DFT results

Crystal; Space group; Functional; Result
Ir3 La2 Si5; Ibam, No. 72; r²SCAN; "mean Bader basin volume (La) 19.4 Å³; mean Bader basin volume (Ir) 22.8 Å³; mean Bader basin volume (Si) 13.7 Å³"
Ir1 Ni2 Sn4; C2/m, No. 12; r²SCAN; "mean Bader basin volume (Ni) 13.4 Å³; mean Bader basin volume (Ir) 22.6 Å³; mean Bader basin volume (Sn) 20.1 Å³"
Cu1 Fe1 Ni2; I4/mmm, No. 139; r²SCAN; "mean Bader basin volume (Fe) 10.4 Å³; mean Bader basin volume (Ni) 11.4 Å³; mean Bader basin volume (Cu) 11.0 Å³"
Mg1 O10 V5; P1, No. 1; r2SCAN+U; "mean Bader basin volume (Mg) 4.7 Å³; mean Bader basin volume (V) 7.5 Å³; mean Bader basin volume (O) 13.4 Å³"
CmRuCu; Imma, No. 74; r²SCAN; "mean Bader basin volume (Cm) 18.9 Å³; mean Bader basin volume (Ru) 18.6 Å³; mean Bader basin volume (Cu) 14.0 Å³"
orthorhombic Cr₂Mo₃O₁₂; -; r2SCAN+U; "mean Bader basin volume (Cr) 7.6 Å³; mean Bader basin volume (Mo) 11.4 Å³; mean Bader basin volume (O) 17.2 Å³"
KEuO2; P63/mmc; r²SCAN; "mean Bader basin volume (K) 19.3 Å³; mean Bader basin volume (Eu) 15.7 Å³; mean Bader basin volume (O) 16.2 Å³"
Al1 Mg3; I4/mmm, No. 139; r²SCAN; "mean Bader basin volume (Mg) 9.6 Å³; mean Bader basin volume (Al) 54.0 Å³"
C₁₆H₁₄FeN₅O₃S; P-1, No. 2; r2SCAN+rVV10; "mean Bader basin volume (Fe) 11.5 Å³; mean Bader basin volume (C) 10.4 Å³; mean Bader basin volume (O) 17.7 Å³; mean Bader basin volume (N) 14.0 Å³; mean Bader basin volume (H) 5.9 Å³; mean Bader basin volume (S) 28.8 Å³"
elpasolite Cs₂NaLuCl₆; -; r2SCAN+rVV10; "mean Bader basin volume (Cs) 37.8 Å³; mean Bader basin volume (Na) 8.6 Å³; mean Bader basin volume (Lu) 12.9 Å³; mean Bader basin volume (Cl) 32.8 Å³"
F1 N1 Sr1; C2/m, No. 12; r²SCAN; "mean Bader basin volume (Sr) 16.8 Å³; mean Bader basin volume (N) 15.1 Å³; mean Bader basin volume (F) 15.6 Å³"
VRu2Rh5; Fmm2; r²SCAN; "mean Bader basin volume (V) 9.1 Å³; mean Bader basin volume (Ru) 13.8 Å³; mean Bader basin volume (Rh) 14.3 Å³"
BaSr5In6; Cmmm; r²SCAN; "mean Bader basin volume (Ba) 30.4 Å³; mean Bader basin volume (Sr) 22.1 Å³; mean Bader basin volume (In) 45.1 Å³"
Pt1 Te2 Ti6; P-62m, No. 189; r²SCAN; "mean Bader basin volume (Ti) 12.6 Å³; mean Bader basin volume (Pt) 28.0 Å³; mean Bader basin volume (Te) 29.5 Å³"
NaBrO4·H2O; C2/c; r²SCAN; "mean Bader basin volume (Na) 8.4 Å³; mean Bader basin volume (H) 2.3 Å³; mean Bader basin volume (Br) 9.5 Å³; mean Bader basin volume (O) 18.8 Å³"
Ta3Fe; P21/m; r²SCAN; "mean Bader basin volume (Ta) 16.9 Å³; mean Bader basin volume (Fe) 15.0 Å³"
Cl12 Cu3 K1 Na4; Im-3, No. 204; r²SCAN; "mean Bader basin volume (K) 24.5 Å³; mean Bader basin volume (Na) 8.9 Å³; mean Bader basin volume (Cu) 13.2 Å³; mean Bader basin volume (Cl) 31.3 Å³"
C₈H₁₂F₆N₃P; P-1, No. 2; r2SCAN+rVV10; "mean Bader basin volume (C) 9.1 Å³; mean Bader basin volume (H) 5.8 Å³; mean Bader basin volume (P) 2.1 Å³; mean Bader basin volume (N) 14.9 Å³; mean Bader basin volume (F) 14.3 Å³"
SrPdGa3; Cmcm; r²SCAN; "mean Bader basin volume (Sr) 18.5 Å³; mean Bader basin volume (Pd) 23.5 Å³; mean Bader basin volume (Ga) 19.6 Å³"
Bi2CdO2Se2; P42/nmc; r²SCAN; "mean Bader basin volume (Bi) 19.3 Å³; mean Bader basin volume (Cd) 21.0 Å³; mean Bader basin volume (O) 12.4 Å³; mean Bader basin volume (Se) 31.0 Å³"
Cr1 Mo1 Nb2; P4/mmm, No. 123; r²SCAN; "mean Bader basin volume (Nb) 15.6 Å³; mean Bader basin volume (Mo) 17.9 Å³; mean Bader basin volume (Cr) 14.5 Å³"
LaCuAs2; I4/mmm; r²SCAN; "mean Bader basin volume (La) 21.3 Å³; mean Bader basin volume (Cu) 13.2 Å³; mean Bader basin volume (As) 24.4 Å³"
Cl3 Eu1 Rb1; Pnma, No. 62; r2SCAN+rVV10; "mean Bader basin volume (Rb) 28.7 Å³; mean Bader basin volume (Eu) 20.2 Å³; mean Bader basin volume (Cl) 36.6 Å³"
O6 Ru1 Sc1 Ti1; P-31c, No. 163; r²SCAN; "mean Bader basin volume (Sc) 8.7 Å³; mean Bader basin volume (Ti) 6.7 Å³; mean Bader basin volume (Ru) 9.7 Å³; mean Bader basin volume (O) 12.4 Å³"
CoIr4Ga5; P4/mmm; r²SCAN; "mean Bader basin volume (Co) 12.0 Å³; mean Bader basin volume (Ir) 18.0 Å³; mean Bader basin volume (Ga) 10.1 Å³"
Pd6 Sn1 Y1; P4/mmm, No. 123; r²SCAN; "mean Bader basin volume (Y) 13.2 Å³; mean Bader basin volume (Pd) 17.4 Å³; mean Bader basin volume (Sn) 15.5 Å³"
Al2 Cl8 Cu1; P2₁/c, No. 14; r2SCAN+U+rVV10; "mean Bader basin volume (Cu) 10.9 Å³; mean Bader basin volume (Al) 4.6 Å³; mean Bader basin volume (Cl) 32.2 Å³"
Bi1 Ge1 K1 S4; P2₁/c, No. 14; r2SCAN+rVV10; "mean Bader basin volume (K) 21.6 Å³; mean Bader basin volume (Bi) 22.1 Å³; mean Bader basin volume (Ge) 12.3 Å³; mean Bader basin volume (S) 31.2 Å³"
As2 Ba2 Cu1 Li1; P-6m2, No. 187; r2SCAN+rVV10; "mean Bader basin volume (Li) 3.9 Å³; mean Bader basin volume (Ba) 27.8 Å³; mean Bader basin volume (Cu) 19.0 Å³; mean Bader basin volume (As) 37.8 Å³"
Al3 Br12 La1; P3₁21, No. 152; r2SCAN+rVV10; "mean Bader basin volume (La) 21.1 Å³; mean Bader basin volume (Al) 5.3 Å³; mean Bader basin volume (Br) 41.3 Å³"
Sr3AgAu3; C2/m; r²SCAN; "mean Bader basin volume (Sr) 20.8 Å³; mean Bader basin volume (Ag) 25.4 Å³; mean Bader basin volume (Au) 35.5 Å³"
Sr3PbF8; I4/mmm; r²SCAN; "mean Bader basin volume (Sr) 16.5 Å³; mean Bader basin volume (Pb) 20.7 Å³; mean Bader basin volume (F) 15.6 Å³"